InAlPSb (space group No. 25), neutral P_In, 32-atom simulation cell | DFT (PBEsol) | computed energy gap between occupied and unoccupied states: 0.177 eV
In4Ga3As7 (space group No. 1), neutral Ga_As (next to 1 Ga and 3 In), 28-atom simulation cell | hybrid DFT (HSE06) (remark: doubtful: the step to a band edge, which was taken from another method's bands, may not hold here) | computed energy gap between occupied and unoccupied states: 0.000 eV
MoSeTe, 2D form | DFT (PBEsol) | computed energy gap between occupied and unoccupied states: 0.092 eV
SiGe (space group No. 44), As_Ge, -1% biaxial strain in the (001) plane ({100} in the parent tetragonal cell), 1/16 doping | DFT (PBE) | computed energy gap between occupied and unoccupied states: 0.000 eV
Hg5SSe2Te2 (space group No. 8), Bi_Hg (next to 3 Se and 1 Te), substitution level 1/15 | WC | computed energy gap between occupied and unoccupied states: 0.000 eV
WMoSe3Te (space group P3m1), neutral Se-on-W antisite (next to 6 Se), 36-atom cell | HSEsol (remark: doubtful: the moment doesn't fit the electron count, so bands are partly filled on this k-mesh) | computed energy gap between occupied and unoccupied states: 0.000 eV | net spin magnetisation per cell: 0.501 μB | highest spin moment of any atom: 0.227 μB
Ga3AlSb4 (space group No. 8), neutral V_Sb (site 1 of 6), 32-atom simulation cell | DFT (PBEsol) | computed energy gap between occupied and unoccupied states: 0.000 eV
CuPt-ordered InGaAs2 (space group R3m), neutral In vacancy, 28-atom cell | DFT (r2SCAN) | computed energy gap between occupied and unoccupied states: 0.000 eV
MgCdZnO3 (space group P3m1), Cu substituting for Zn (site 1 of 2), 25% Cu | HSEsol | computed energy gap between occupied and unoccupied states: 0.036 eV
2H-WS2, vanadium incorporated on the W sublattice, +4.5% biaxial strain in the (0001) plane, 1/8 doping | optB88-vdW | computed energy gap between occupied and unoccupied states: 0.000 eV
WMo3S4Te4 (space group No. 156), P_S (site 3 of 4), substitution level 1/16 | DFT (r2SCAN) | computed energy gap between occupied and unoccupied states: 0.000 eV
PbCdSeTe (space group No. 160), Au_Cd, 14.3% Au-doped, under -0.5% (0001) epitaxial strain | DFT (PBE) | computed energy gap between occupied and unoccupied states: 0.000 eV